[r2SCAN meta-GGA] hafnium silicide (Hf3Si), (100)-oriented film, approximately 11 Å thick, with Ti on the outermost Hf sites: computed VBM–CBM gap = 0.00 eV
[r2SCAN+SOC] Ca4Ag3PdZn2 [C2]: computed VBM–CBM gap = 0.00 eV
[DFT (PBEsol)] monoclinic ordered Mg0.5Cd0.5Te [Cm], (010)-oriented surface, 6.9 Å thin film: computed VBM–CBM gap = 1.92 eV
[HSE06+D3] VCdI4 [C2/m], sheet, 2 layers: computed VBM–CBM gap = 2.45 eV